DFT results

When w-AlN (shear strain of +3% between the [1-100] and [11-20] directions) is calculated with MEAM (force field), the energy relative to the unstrained cell is 1.702 meV/atom and the shear stress is 1.587 GPa.

When ordered PtS0.5Se0.5 (space group P-4m2) is calculated with PBEsol, the volume is 19.8 Å³ per atom.

Measurements on unstrained Fe0.5Ni0.5 (alloy, Fm-3m) find an ordered moment of 2.6 μB (for Fe, neutron diffraction and magnetometry). When L10 NiFe (uniaxial [110] strain of +2.25%) is calculated with vdW-DF2, the density of states within about 0.2 eV of the Fermi level is 0.695 states/eV per atom, the mean Fermi velocity is 4.524 10⁵ m/s, the spin polarisation near the Fermi level is -57.94 %, the largest spin moment on one atom is 2.795 μB, the energy relative to the unstrained cell is 1.730 meV/atom and the uniaxial stress, positive in tension is 0.988 GPa.

When B19 VPt (at a pressure of 10 GPa) is calculated with PBEsol+DMFT, the largest lasting moment of a d shell in the paramagnet is 0.410 μB, the largest instantaneous moment of a d shell is 1.942 μB and the mass enhancement of the quasiparticles is 1.429.

When Ag2HfWO6 (space group R3) is calculated with r2SCAN (remark: doubtful: two programs disagree under PBEsol), the median energy of the optical transitions is 6.548 eV.

We ran PBEsol on AuGaTe2 (space group I-42d) and found that its bulk modulus is 56 GPa.

We ran HSEsol on a sheet of InCl3 (on the lattice of InBr3) and found that its calculated smallest direct gap is 4.790 eV.

Measurements on SiO2 (phase not stated) find a band gap of 9.0 eV (300 K). When SiO2 (space group Imma) is calculated with SG4, the calculated band gap is 2.20 eV.

When PdCo2Ni2Si10 (space group R3m) (at 3 GPa) is calculated with r2SCAN, the volume is 13.1 Å³ per atom.

We ran PET-OMAD-S (machine-learned potential) on Cu3AgZn2Si2S8 (space group C2) and found that its energy of formation is -0.56 eV per atom.

We ran revTPSS on CoCu3C6N6 (space group P-31m) (constrained to the CoAg3C6N6 lattice) and found that its hole mass (harmonic mean over directions) is 1.992 m_e.

When LaAu2Li2 (space group I4/mmm) is calculated with PBEsol, the volume is 20.5 Å³ per atom.

When TiIrCu4 (space group F-43m) ((001) in-plane biaxial strain of -1.2%) is calculated with OFR2, the calculated band gap is 0.00 eV.

When AuSnSb (space group F-43m) is calculated with r2SCAN, the mean Fermi velocity is 6.584 10⁵ m/s, the shear modulus (Hill average) is 7.17 GPa, the Young's modulus (Hill average) is 20.84 GPa, the elastic constant C11 is 103.1 GPa, the elastic constant C12 is 60.23 GPa and the elastic constant C44 is 2.69 GPa.

We ran HSE06 on CsAlTe2 (space group C2/c) and found that its mean distance from the Te site to its 2 nearest neighbours is 2.623 Å.

When MgCoAu2B (space group P4/mmm) is calculated with PBEsol+DMFT, the largest lasting moment of a d shell in the paramagnet is 0.748 μB, the largest instantaneous moment of a d shell is 1.484 μB and the mass enhancement of the quasiparticles is 2.246.

We ran PBE0 on Sr2IrH5 (space group I4mm) and found that its calculated band gap is 1.89 eV.

When CoPtAl6 (space group R3m) is calculated with r2SCAN, the net moment is 0.17 μB per atom.

We ran PBEsol on hexagonal GdPdAl and found that its bulk modulus is 99 GPa.

When dolomite-type MgCdC2O6 (space group R-3) (-4.5% uniaxial strain along [11-20]) is calculated with TASK, the calculated smallest direct gap is 6.332 eV.

We ran PBEsol on Hg5SSeTe3 (space group R3m) ((0001) in-plane biaxial strain of +1.6%) and found that its volume is 32.2 Å³ per atom.

We ran HSE06 on B4PAsSb2 (space group Pmm2) (remark: doubtful: it includes the strain energy of another functional's geometry) and found that its energy of formation is 0.11 eV per atom.

We ran rSCAN on YRhH6 (space group R-3m) and found that its calculated band gap is 1.44 eV.

When Pb3ZrTiSnO9 (space group Cm) (-1.5% biaxial strain in the (010) plane) is calculated with HSE06, the calculated smallest direct gap is 3.975 eV.

We ran vdW-DF3-opt1 on Ba3Nb2SnO9 (space group P-3m1) (+2% biaxial strain in the (10-10) plane) and found that its calculated band gap is 0.00 eV.

When SmCoSi (space group P4/nmm) (at 3 GPa) is calculated with r2SCAN, the net moment is 2.05 μB per atom.

When Pt4Au2InGa (space group P4/mmm) is calculated with PET-MAD-S 1.6 (machine-learned potential), the energy of formation is -0.34 eV per atom.

When Y2MgAl (space group P4/mmm) is calculated with PET-OMat-S (machine-learned potential), the elastic constant C44 is 52.63 GPa, the Poisson's ratio (Hill average) is 0.267, the longitudinal speed of sound in a polycrystal is 4.811 km/s, the transverse speed of sound in a polycrystal is 2.714 km/s and the elastic Debye temperature is 306.0 K.

We ran PBEsol on HfZr7B4N4 (space group Cm) and found that its energy of formation is -1.39 eV per atom.

When MgZrO3 (space group R-3c) is calculated with N12, the volume is 11.7 Å³ per atom.

When C3H5AuClN (space group P21/m) (at 1 GPa) is calculated with HSE06+D3(BJ), the calculated smallest direct gap is 4.624 eV.

We ran r2SCAN+rVV10 on AlGaN2 (space group P21/m) and found that its density of states within about 0.2 eV of the Fermi level is 0.204 states/eV per atom.